First-principles data

[r2SCAN] Mg₂Sc₃Pd₃ in P6₃/mcm, neutral palladium-on-scandium antisite defect, 32 atoms per supercell: DOS within ~0.4 eV of EF = 0.653 states/eV per atom
[HSE06] MgCdIr2Rh2Al2 in P-4m2 (remark: doubtful): DOS within ~0.4 eV of EF = 0.199 states/eV per atom
[PBEsol] Ti₄W₄C₅ in R3m: DOS within ~0.4 eV of EF = 0.457 states/eV per atom
[HSE06+D3(BJ)] NbMo₃S₄Se₄ in Pmm2, neutral molybdenum vacancy defect (site 1 of 3), 24 atoms per supercell: DOS within ~0.4 eV of EF = 0.473 states/eV per atom
[r2SCAN] BaGaGe in P6̄m2: DOS within ~0.4 eV of EF = 0.443 states/eV per atom
[r2SCAN+SOC] Mg2Pd5P2 in P4/mmm, Li substituting for Pd (14-fold site), 1 in 20: DOS within ~0.4 eV of EF = 0.231 states/eV per atom
[HSE12] Sr₂Pt₄AlGe₃ in P4̄m2, germanium-site indium (4-fold site), substitution level 1/12: DOS within ~0.4 eV of EF = 0.391 states/eV per atom
[r2SCAN] Ba₃Zn₄Ga₂ in C2/m, gallium-site germanium, 25% Ge-doped: DOS within ~0.4 eV of EF = 0.737 states/eV per atom
[optB88-vdW] V3B3C in Cmcm: DOS within ~0.4 eV of EF = 0.424 states/eV per atom
[r2SCAN+rVV10] NiAg7 in Fm-3m, Cu substituting for Ag (next to 12 Ag), 1 in 28 (remark: doubtful): DOS within ~0.4 eV of EF = 0.338 states/eV per atom
[rev-vdW-DF2] Ti₂Te in I4/mmm: DOS within ~0.4 eV of EF = 0.922 states/eV per atom
[r2SCAN+rVV10] WOI₃ in P4₂/mnm, neutral interstitial copper, 40 atoms per supercell (remark: doubtful: the cells may be in different spin or electronic states, so their differences needn't come from the stated change): DOS within ~0.4 eV of EF = 0.241 states/eV per atom
[LDA] orthorhombic RuB₂: DOS within ~0.4 eV of EF = 0.259 states/eV per atom
[r2SCAN+D3(BJ)-ATM] Zr8NO3 in C2/m: DOS within ~0.4 eV of EF = 0.411 states/eV per atom
[AM05] Ta₂TiSiC₄ in P3m1, tantalum-site scandium (site 1 of 2), substitution level 1/8: DOS within ~0.4 eV of EF = 0.305 states/eV per atom
[r2SCAN] lambda-Fe₂W, tungsten-site hafnium, 25% Hf-doped: DOS within ~0.4 eV of EF = 0.923 states/eV per atom, spin polarization around the Fermi energy = 1.42 %, total spin magnetic moment of the cell = 17.12 Bohr magnetons, largest atomic spin magnetic moment = 2.408 Bohr magnetons
[PBEsol] Cu₂C₃S₃ in P1̄, copper-site bismuth (site 1 of 3), 25% Bi-doped: DOS within ~0.4 eV of EF = 0.247 states/eV per atom
[LDA] NpAsTe in P4/nmm: DOS within ~0.4 eV of EF = 2.308 states/eV per atom, spin polarization around the Fermi energy = 89.86 %, largest atomic spin magnetic moment = 3.331 Bohr magnetons
[LDA] Y₃Te₂S₂ in P1̄, neutral yttrium vacancy defect (next to 3 S and 3 Te), 35 atoms per supercell: DOS within ~0.4 eV of EF = 0.188 states/eV per atom
[PBEsol] La₅Ni₂Sb in Fmmm, antimony-site tin, substitution level 1/4: DOS within ~0.4 eV of EF = 1.260 states/eV per atom
[HSE06] Y₄HfN₅ in I4/m: DOS within ~0.4 eV of EF = 0.120 states/eV per atom
[r2SCAN+SOC] Sc₅As₃ in P6₃/mcm, neutral arsenic vacancy defect, 32 atoms per supercell: DOS within ~0.4 eV of EF = 0.810 states/eV per atom
[HSEsol] Hf4S3Se3Te2 in P1: DOS within ~0.4 eV of EF = 0.113 states/eV per atom
[LDA] CdBiSb in P1, neutral cadmium vacancy defect (site 2 of 2), 36 atoms per supercell: DOS within ~0.4 eV of EF = 0.384 states/eV per atom
[rMGGAC] TaIrAl in P6̄2m, neutral aluminum-on-tantalum antisite defect, 27 atoms per supercell: DOS within ~0.4 eV of EF = 0.387 states/eV per atom
[r2SCAN] NbPd₁₂Al₃ in P4/mmm, palladium-site zinc (site 2 of 5), 8.33% Zn-doped: DOS within ~0.4 eV of EF = 0.224 states/eV per atom
[r2SCAN+D3(BJ)] V₃Al in Pm3̄n, aluminum-site indium, 25% In-doped: DOS within ~0.4 eV of EF = 1.290 states/eV per atom
[HSE06+D3(BJ)] Hf2TaSe3Te3 in P3m1, neutral Te interstitial, 36-atom cell (remark: doubtful: a reported test of magnetic order or of stability may not show what is said of it): DOS within ~0.4 eV of EF = 0.175 states/eV per atom
[r2SCAN] D019 Ni₃In, nickel-site silicon, substitution level 1/18: DOS within ~0.4 eV of EF = 0.862 states/eV per atom, largest atomic spin magnetic moment = 0.000 Bohr magnetons
[PBEsol] MgLaRh₄ in F4̄3m, neutral rhodium vacancy defect, 24 atoms per supercell: DOS within ~0.4 eV of EF = 0.918 states/eV per atom
[HSE06] Ti₆In₂N in P4/mmm: DOS within ~0.4 eV of EF = 0.772 states/eV per atom, Hill shear modulus = 56.42 GPa, VRH-averaged elastic modulus E = 149.4 GPa, elastic constant C11 = 205.0 GPa, elastic constant C12 = 130.5 GPa, elastic constant C13 = 109.8 GPa
[TM] PdF₅ in C2/c, neutral interstitial hydrogen, 36 atoms per supercell: DOS within ~0.4 eV of EF = 0.773 states/eV per atom